Computed values

* As2S3 in C2/m, #12: PBE+D3(BJ) lowest optical phonon at the zone centre (negative if imaginary) 63.23 cm⁻¹
* barium copper sulfide (Ba2CuS3) in P-6, #174: SevenNet-0 (machine-learned potential) lowest optical phonon at the zone centre (negative if imaginary) 46.74 cm⁻¹
* ordered Rb0.5Cs0.5MgF3 in P4/mmm, #123: PET-MAD-S 1.6 (machine-learned potential) lowest optical phonon at the zone centre (negative if imaginary) 95.18 cm⁻¹
* LaSrRbTeO6 in F-43m, #216: MACE-MPA-0 (machine-learned potential) lowest optical phonon at the zone centre (negative if imaginary) -122.5 cm⁻¹
* ruthenium silicide (RuSi2) in Fm-3m, #225: DFT (PBEsol) lowest optical phonon at the zone centre (negative if imaginary) 267.1 cm⁻¹
* Al2AsN in P4/mmm, #123: r2SCAN meta-GGA lowest optical phonon at the zone centre (negative if imaginary) -338.0 cm⁻¹
* SrN2 in I4/mmm, on the lattice of CaN2: DFT (PBEsol) lowest optical phonon at the zone centre (negative if imaginary) 339.7 cm⁻¹
* cadmium sulfide (CdS) in P63/mmc, #194: DFT (PBEsol) lowest optical phonon at the zone centre (negative if imaginary) 59.69 cm⁻¹